First-principles data

Task: estimate the DD-r2SCANH result for Sr3Al3Si2SbO14 (P321).
Answer: computed smallest direct gap 7.838 eV